Compound; Space group; System; Functional; Remark; Result
the reaction RuCp2* + O* → Ru(cyclo[CCHCHCHCH])(Cp)* + OH* on Ru(0001) precovered with 10.1 O per nm²; -; 1.59 nm² cell; rev-vdW-DF2; "this method missed its lab check on clean surfaces' barriers; the clean surface was searched harder than the layer; it binds differently on the clean surface; the clean surface's cell may differ in width"; ΔE_TS relative to the clean surface (gas-phase reference for both) 1.46 eV
polar orthorhombic (Pca21) HfO2 with Te on 6.25% of the cation sites; -; cell relaxed to zero stress, single Hf30Te2O64 SQS, all units switched together via the tetragonal structure; HSE06 on r²SCAN+rVV10 geometries; the tetragonal structure is distorted; calculated band gap (at the transition state) 4.75 eV
interstitial H near the Si(001)/SiO2 interface; -; depth 7.1 Å in Si (interface 1), bonded to 2 Si in charge state +1 and to 1 Si in charge state -1; TASK; "one site in one model; shallow levels aren't counted; its depth differs with its charge"; "thermodynamically stable charge state with the Fermi level at the Si valence band maximum 1 e; stable charge state at the Si CBM -1 e"
an isolated pair of neutral Be and S atoms; -; lowest electronic state found, positive if the S end is positive; scalar-relativistic r²SCAN; -; "dipole moment at R = 0.7 Å 0.77 D; dipole moment at R = 0.8 Å 0.36 D; dipole moment at R = 0.9 Å -0.75 D; dipole moment at R = 1 Å -2.23 D; dipole moment at R = 1.1 Å -3.31 D; dipole moment at R = 1.2 Å -3.90 D"
IrF3 (iridium(III) fluoride); #167; -; rev-vdW-DF2; -; "closest F–F separation 2.813 Å; shortest fluorine-iridium distance 2.023 Å"
tetragonal (P42/nmc) ZrO2:La with La at a cation-site fraction of 18.8% and compensating V_O at an O-site fraction of 4.69%; -; zero pressure, one Zr26La6O61 SQS; r²SCAN+rVV10; "not checked against measurements; the tetragonal cell is distorted, and is tetragonal only on average; nearer to cubic than to tetragonal"; one third of the trace of the optical dielectric tensor 4.92
baddeleyite-type hafnium(IV) oxide; -; interstitial Co atom, charge +2, spin 1/2, about Ci symmetry, nucleus: O with 1 Co at 1.89 Å and 3 Hf at 2.15 to 2.22 Å, 1.89 Å from the atom with the most spin, mean of 2 alike; PBEsol on HSE06 geometries; -; "isotropic hyperfine interaction with the oxygen-17 nucleus -1.15 MHz; anisotropic ¹⁷O hyperfine coupling constant b (A∥ = a + 2b) 1.26 MHz; ¹⁷O quadrupole coupling constant -4.19 MHz; spin density integrated over the atom's Voronoi cell -0.013 electrons"
NbSi2; P6222; Si vacancy; PBEsol + dilute-defect thermodynamics with r²SCAN vibrations; the same calculation in r2SCAN missed its lab check on diffusion in compounds; "base-10 logarithm of the equilibrium number of defects per lattice site at 400 °C in the stoichiometric compound -17.9; log10 of the equilibrium defect concentration per lattice site at 400 °C with 0.2 at.% excess Nb -11.1; log10 of the equilibrium defect concentration per lattice site at 400 °C with 0.2 at.% excess Si -24.5"
acid dissociation [Zn(C2H5O7P2)(H2O)4]⁻ ⇌ [Zn(C2H4O7P2)(H2O)4]²⁻ + H⁺ in aqueous solution; -; ligand, in any protonation state: 1-hydroxyethane-1,1-diphosphonate; ωB97M-V/SMD//B3LYP-D4 with 12 explicit outer waters; "this method missed its lab check; the method's mean absolute error on like measurements is 1.6 log units"; "−log K_a at 25 °C 6.3; Δ_rG⦵(25 °C) 36.0 kJ/mol"
Mo (110), bare; -; "reaction Mo(cht)(CO)3 → Mo(cht)(CO)2* + CO* (Mo(cht)(CO)3 = tricarbonyl(cycloheptatriene)molybdenum) at a full inhibitor layer of butanal (bound by butanal → C4H7O* + ½ H2; 5.9 per nm²), surface cell area 1.54 nm², p = 10 Pa"; transition-state theory on rev-vdW-DF2//r²SCAN+rVV10; "not checked against measurements; from a constrained structure, not a true saddle; with estimated vibrations"; log10 of the surface reaction rate constant relative to the adsorbed state, k in s⁻¹, T = 250 °C -36.3
amorphous multicomponent oxide with In, Ga and Zn cations in a mole ratio of 3:1:2; -; "H atom (neighbours In at 1.95 Å (which has 5 O), In at 2.14 Å (5 O), In at 2.43 Å (5 O); nearest O at 2.59 and 2.69 Å) at an O vacancy holding one H (charge +1; as H on metal; the missing O was bonded to 4 In; nearest metals In at 2.1 Å, In at 2.3 Å, In at 2.3 Å, In at 2.5 Å and Ga at 3.5 Å)"; LAK on r²SCAN geometries; "such values missed their lab check, which had only other elements; a learned potential made the glass"; "²H NMR quadrupolar coupling parameter C_Q 0.035 MHz; electric field gradient asymmetry parameter 0.33"
clean Si(100)-p(2×2) with buckled dimers; -; one impact of a neutral 25 eV Ar atom, perpendicular impact on a slab at 0 K, lateral offsets of 1.79 Å from an uppermost Si and 0.84 Å from Si lying 1.4 Å below the top, depth positive below the highest host atom; r²SCAN molecular dynamics; one trajectory, not a mean; "instantaneous projectile kinetic energy (t = 36.9 fs) 12.90 eV; instantaneous projectile kinetic energy (t = 40.2 fs) 11.34 eV; instantaneous projectile kinetic energy (t = 78.7 fs) 1.23 eV; instantaneous projectile kinetic energy (t = 180.7 fs) 0.92 eV; instantaneous projectile kinetic energy (t = 297.7 fs) 1.08 eV; instantaneous projectile kinetic energy (t = 378.7 fs) 1.10 eV"
pristine surface of amorphous InGaZnO4; -; "surface Zn atom (bonded to 3 O, and to F of the adsorbate; 1.6 Å below the adsorbate-free surface's top heavy atom) beside reacted NF3 (split into NO (with O from the slab, on O), F (on In and Zn) and 2 × F (on Ga)), surface concentration Γ = 0.86 nm⁻²"; r²SCAN ΔSCF on r²SCAN+rVV10 geometries; "its lab check passed, but had no case like this; one small patch, and a learned potential made the glass; other products may be lower"; "ΔBE(Zn 2p3/2) vs. the substrate peak 0.95 eV; initial-state contribution to the Zn 2p3/2 core-level shift relative to the substrate peak 0.60 eV; screening component of the substrate-referenced zinc 2p3/2 binding-energy shift 0.35 eV"
bare (0001)-oriented cobalt surface; -; "C atom (in C4H9S; bonded to 2 H and 2 C; one of 2 alike) of reacted BuSH (split into C4H9S (on Co) and H (on Co)), surface concentration Γ = 1.19 nm⁻²"; r²SCAN ΔSCF on r²SCAN+rVV10 geometries; "not checked against measurements; other products may be lower"; initial-state part of the C 1s shift (relative to C bonded to 2 H and 2 C in gaseous BuSH, 1.52 and 1.53 Å from its heavy neighbours, after adding the adsorbate-free surface's work function) 0.74 eV
amorphous SiO2 with 4.1 OH groups/nm²; -; Ta atom (bonded to 5 F, and to O of the surface) of intact adsorbed TaF5, surface concentration Γ = 0.69 nm⁻²; HSE06 ΔSCF on r²SCAN+rVV10 geometries; "its lab check passed, but had no case like this; one small patch, and a learned potential made the glass; the surface is metastable, as it has a lower form; its calibration, in a metal, may not carry over; less sure for a transition metal in a compound"; Ta 4f7/2 binding energy (referenced to the vacuum level of the adsorbate-free surface, calibrated to one measured line) 34.74 eV
gas-phase dissociation Ir(chd)⁺ → Ir⁺ + chd; -; chd: 1,3-cyclohexadiene; ωB97M-V//ωB97X-D3(BJ); "not checked against measurements; includes a large, rough spin-orbit shift; a ground state's spin is unsure"; reaction energy for dissociation at 0 K 4.97 eV